Computed values

Calculations on a surface Hf atom (bonded to 6 O, and to N of the adsorbate; 1.8 Å below the adsorbate-free surface's top heavy atom; one of 2 alike) beside the adsorbed product of the step O-H* + Ga(NMe2)3 → O-Ga(NMe2)2* + HNMe2 on hydroxylated monoclinic HfO2(-111), with 2.3 terminal OH and 2.3 bridging OH per nm² (coverage 0.76 per nm²) with r2SCAN ΔSCF on r2SCAN+rVV10 geometries (remark: its lab check passed, but had no case like this; its calibration, in a metal, may not carry over; the product may have lower forms; less sure for a transition metal in a compound) yield a Hf 4f7/2 BE (vs. E_vac of the adsorbate-free surface, one-point calibration to experiment) of 21.42 eV. With DFT-HSE06, we obtain for the Mn_Ga–Nᵢ complex in wurtzite GaN (charge 0, spin 5/2, about C1 symmetry, nucleus: Ga with 4 N at 1.85 to 1.92 Å, 3.62 Å from the atom with the most spin) (remark: a state with opposed spins is lower; not HSE06's ground state; the isotropic part lacks core polarization) a smallest-magnitude principal value of the ⁶⁹Ga hyperfine tensor of -20.3 MHz, a ⁶⁹Ga principal hyperfine coupling constant (second largest in magnitude) of -20.7 MHz and a ⁶⁹Ga principal hyperfine coupling constant (largest in magnitude) of -25.2 MHz. With r2SCAN+rVV10, we obtain for the band of the symmetric Rh-Si stretch of Si bonded to three Rh (one mode per cell) at the reacting site after the step SiH3* → SiH2* + H* (earlier: SiH4 dissociates at its bond to H) on pristine Rh(111) (1.0 nm² cell) (remark: such values missed their lab check in r2SCAN+rVV10; two H had left the Si atom beforehand, which the equation doesn't show; the product may have lower forms) a harmonic vibrational frequency of 390 cm^-1 and a harmonic band position after H → D exchange of 390 cm^-1. Calculations on a C atom (bonded to N and 3 C; one of 2 alike) of intact adsorbed SiH2(NHtBu)2 on distorted, bare (100) slab of cubic TaN (coverage 0.65 per nm²) with r2SCAN+rVV10 (remark: the thin slab distorts; the surface is metastable, as it has a lower form) yield a C-N bond distance of 1.51 Å, a smallest bonded C–C distance of 1.52 Å, a longest C–C bond length of 1.53 Å and a height relative to the topmost heavy atom of the surface before adsorption of 2.9 Å. With r2SCAN+rVV10//rev-vdW-DF2, we obtain for *Ir(CH₂CHCH₂) → *Ir + *CH₂CHCH₂ on Ir(100) (remark: this method puts whole depositions too far uphill) a reaction energy at infinite separation of the adsorbed species of 0.02 eV. Calculations on an I atom (bonded to H, and to Ni of the surface) of intact adsorbed HI on clean (010) face of orthorhombic NiSi (Pnma, shortest axis b) (coverage 0.89 per nm²) with r2SCAN on r2SCAN+rVV10 geometries (remark: the thin slab distorts; the surface is metastable, as it has a lower form; at best metastable, as a reacted form is lower) yield a Bader atomic charge q(I) in the electronic ground state of 0.11 e, a final-state partial charge on I from Bader analysis, including the charge of the core hole of 0.34 e and an adsorbate Bader electron gain in the core-hole state (overstates charge transfer) of 0.74. Calculations on a w-Ga₀.₆₇Sc₀.₃₃N(0001) parallel-plate capacitor (CoAl(110) plates, shorted, V = 0) (8 cation planes thick, ordered alloy with zigzag chains of the rarer cation, CsCl-type CoAl strained to fit the film, abrupt single-domain model) with spin-polarized r2SCAN+rVV10 on geometries relaxed without spin (remark: the same calculation in HSE06 missed its lab check; the electrode is strained by up to 6.6%) yield an n-type Schottky barrier with polarisation pointing away from the interface of 1.24 eV, an n-type SBH (polarization into the interface) of 1.98 eV, a hole SBH at the interface on the tail side of the polarization vector of 2.26 eV and a p-type Schottky barrier with polarisation pointing towards the interface of 1.51 eV. Calculations on the formation of SiH₃F and Si(OH)₄ from H₂O and Si(OH)₃(SiH₂F) in aqueous solution (undissociated molecules at 1 mol/L in pure water, no explicit solvent) with PBE0-D3(BJ)/SMD//B3LYP-D4 (remark: checked against only a few measurements) yield a Gibbs free energy of reaction at 25 °C of -117.8 kJ mol⁻¹.